compound  case  functional  remark  reaction energy E_rxn, non-interacting separate adsorbates [eV]
decomposition of surface-bound CH3OH to surface-bound CH2OH and H on Ru(0001) with 5.9 coadsorbed O atoms per nm²  simulation cell of 1.02 nm² in the surface plane  optB88-vdW//rev-vdW-DF2  not checked against measurements  0.63